Calculated properties

Compound; Space group; Functional; Static dielectric constant; measured
ordered MgTe₀.₈S₀.₂; I4̄m2, no. 119; HSEsol; 7; -
BaCl₂O₆; Fdd2, no. 43; r2SCANh; 6; -
FeO; C2/c; r2SCAN+U, with HSE06's ε∞; 15; FeO (Fm-3m): static permittivity 14.2 (288 K)
Ga₂GeS; I4̄2d, no. 122; r2SCAN+rVV10; 15; -
LiBeAs; F-43m; r2SCANh; 11; -
Ba4Zr3O10; I4/mmm; DFT (r2SCAN); 41; -
O₈Pb₂Ti₃; C2/m, no. 12; r2SCANh; 53; -
CrMgO₇P₂; C2, no. 5; r2SCAN+U, with HSE06's ε∞; 12; -